We ran r2SCAN on TaMnNi5Rh (Pmmm) (+1.6% uniaxial strain along [010]) and found that its reflectance at 589 nm is 62.62 %, its refractive index at 589 nm is 4.570, its extinction coefficient at 589 nm is 4.228, its refractive index at 193 nm is 1.111 and its extinction coefficient at 193 nm is 2.192.

When rhombohedral Ag1 Mg4 Pd2 Pt1 (R-3m, rhombohedral) is calculated with r2SCAN, the reflectance at 589 nm is 70.21 %, the refractive index at 589 nm is 1.139, the extinction coefficient at 589 nm is 3.273 and the extinction coefficient at 193 nm is 1.303.

We ran PBEsol on IrRh2Pt12 (I4/m) and found that its reflectance at 589 nm is 78.40 %, its refractive index at 589 nm is 2.061, its extinction coefficient at 589 nm is 5.366, its refractive index at 193 nm is 1.192 and its extinction coefficient at 193 nm is 1.341.

When tetragonal O5 P1 Ru2 (I41/amd, tetragonal) (at the lattice parameters of Fe2PO5) is calculated with PBEsol (remark: doubtful), the reflectance at 589 nm is 35.87 % and the refractive index at 589 nm is 2.790.